Within PET-MAD-S 1.6 (machine-learned potential), La₆Cd₃In (space group Pmm2, orthorhombic) is found to have a mean atomic volume of 31 Å³/atom.